First-principles data

r2SCAN+rVV10 run on unsupported 6-cation-layer HfO2 (001) slab cleaved from the monoclinic P21/c phase, HF uptake: 1 per 26 Å² per face (remark: not checked against measurements) finished: cation layer 1–2 spacing change vs. bulk (layer 1 at surface, avg. of both sides) = 0.9 %, cation layer 2–3 spacing change vs. bulk (layer 1 at surface, avg. of both sides) = 0.5 %, cation layer 3–4 spacing change vs. bulk (layer 1 at surface, avg. of both sides) = 0.6 %
r2SCAN+rVV10 run on Pca2_1 ZrO2 (011) slab in vacuum (8 cation layers), polar along c, each face carrying 3 NH3 per 38 Å² surface cell (remark: not checked against measurements; it may have no barrier to the lower form; only metastable) finished: relaxation of the metal-layer spacing d_1,2 compared with the bulk crystal (first layer on the positive side of the polarization) = -15.2 %, relaxation of the metal-layer spacing d_2,3 compared with the bulk crystal (first layer on the positive side of the polarization) = 8.5 %, relaxation of the metal-layer spacing d_3,4 compared with the bulk crystal (first layer on the positive side of the polarization) = -2.3 %, relaxation of the metal-layer spacing d_4,5 compared with the bulk crystal (first layer on the positive side of the polarization) = 3.5 %, relaxation of the metal-layer spacing d_5,6 compared with the bulk crystal (first layer on the positive side of the polarization) = -2.2 %, relaxation of the metal-layer spacing d_6,7 compared with the bulk crystal (first layer on the positive side of the polarization) = 3.2 %
r2SCAN+rVV10 run on unsupported 6-cation-layer Hf0.5Zr0.5O2 (100) slab cleaved from the monoclinic P21/c phase, Hf and Zr ordered on alternating planes, unpassivated (remark: this method missed its lab check) finished: cation layer 1–2 spacing change vs. bulk (layer 1 at surface, avg. of both sides) = -2.1 %, cation layer 2–3 spacing change vs. bulk (layer 1 at surface, avg. of both sides) = 0.2 %, cation layer 3–4 spacing change vs. bulk (layer 1 at surface, avg. of both sides) = -0.3 %
r2SCAN+rVV10 run on freestanding (100) film of orthorhombic TiO2 (brookite, space group Pbca) with a thickness of 6 cation layers, orientation given for a 9.2 × 5.4 × 5.1 Å bulk cell, top and bottom each with 1 × (O exchanged for 2 Cl) per 28 Å² (remark: not checked against measurements) finished: cation layer 1–2 spacing change vs. bulk (layer 1 at surface, avg. of both sides) = -1.3 %, cation layer 2–3 spacing change vs. bulk (layer 1 at surface, avg. of both sides) = 0.1 %, cation layer 3–4 spacing change vs. bulk (layer 1 at surface, avg. of both sides) = -0.2 %